{"formula": "trigonal Bi2SrO6", "sg": "P-31m", "xc": "evGW0", "calculated band-gap energy [eV]": 3.32, "measured": "optical gap = 2.0 eV (diffuse reflectance)"}
{"formula": "tetragonal SrNa8", "sg": "I4/mmm", "xc": "r²SCAN", "calculated band-gap energy [eV]": 0.00}
{"formula": "wurtzite gallium nitride", "xc": "Boltzmann equation in r2SCAN", "relative coherence contribution to the lattice thermal conductivity at 300 K (BTE, r2SCAN) [%]": 0.02, "anisotropy factor κ_lat(max)/κ_lat(min) at T = 300 K from the BTE with the r2SCAN meta-GGA": 1.01, "lattice thermal conductivity along the least conductive direction at 300 K (BTE, r2SCAN) [W/(m·K)]": 229.82, "mean ratio of phonon line width to phonon frequency at 300 K (DFT-BTE, r2SCAN) [%]": 0.17, "avg. lattice thermal conductivity (LTC) at 300 K with the r2SCAN meta-GGA [W/(m·K)]": 230.7, "measured": "thermal conductivity = 2 W/(cm K), or 200 W/(m K) (300 K)"}
{"formula": "tetragonal Ga2TeSe2", "sg": "I41md", "xc": "r2SCAN+rVV10", "calculated smallest valence-to-conduction band separation at the same k-point [eV]": 2.15}
{"formula": "Hf(SO4)2", "sg": "Pnma", "xc": "r2SCAN+rVV10, without spin-orbit coupling, over all directions", "CBM effective mass [mₑ]": 1.55}
{"formula": "orthorhombic NbIBr2Cl", "sg": "Immm", "case": "(110) face", "xc": "r2SCAN+rVV10", "surface energy γ [J m-2]": 0.23}
{"formula": "orthorhombic InLa3O6", "sg": "Cmc21", "xc": "r²SCAN", "calculated density [g/cm^3]": 6.33, "E_hull (compound itself excluded from the hull) [meV/atom]": 29, "crystal binding energy relative to isolated atoms [eV atom⁻¹]": 6.33}
{"formula": "tetragonal MnMg4Se5", "sg": "I-4", "xc": "r2SCAN+rVV10", "remark": "the magnetic order is undecided", "total magnetic moment per atom [Bohr magnetons per atom]": 0.00}
{"formula": "orthorhombic K2TeS2", "sg": "Cmc21", "xc": "r2SCAN+rVV10", "mean atomic volume [A^3/atom]": 28.7}
{"formula": "gamma-WFe2O6", "xc": "r2SCAN+U", "total magnetic moment per atom [Bohr magnetons per atom]": 0.00}
{"formula": "orthorhombic Dy2SrO4", "sg": "Pnma", "xc": "HSE", "remark": "4f levels left out", "calculated smallest valence-to-conduction band separation at the same k-point [eV]": 5.23}
{"formula": "Sc2InO", "sg": "Cmcm", "xc": "r²SCAN", "300 K resistivity of 8-nm-wide square nanowires from r2SCAN, corrected for spin-orbit interaction where applicable [μΩ cm]": 39.2, "electron transport relaxation time τ_tr at 300 K (Drude model, r2SCAN, incl. any SOC correction) [fs]": 13.7, "ρ_ph(77 K) from Ziman's formula (r2SCAN, with any SOC correction) [μΩ cm]": 6.45, "ħω_p (r2SCAN, incl. any SOC correction) [eV]": 2.79, "phonon-limited (1/ρ)(dρ/dT) at T = 300 K [% per K]": 0.384, "ρ_max/ρ_min over directions (r2SCAN, SOC-corrected where applicable)": 4.48}